Simulation summary

| formula | symmetry | functional | calculated Eg^dir [eV] |
|---|---|---|---|
| Lu2MgSiO6 | No. 148 | DFT-PBEsol | 5.108 |